{"formula": "aqueous [Co(H2PO4)2(H2O)4]", "case": "octahedral, quartet, ligand bound by 2 phosphoryl O, protonated at phosphoryl O ×4; ligand, in any protonation state: phosphate", "xc": "ωB97M-V/SMD//B3LYP-D4 with no outer waters", "lowest Wiberg bond order from Co to the ligand's phosphoryl O": 0.17, "highest Wiberg bond order from Co to the ligand's phosphoryl O": 0.18, "smallest Co–O(water) Wiberg bond index (WBI)": 0.15, "maximum cobalt–water bond order (Wiberg)": 0.16}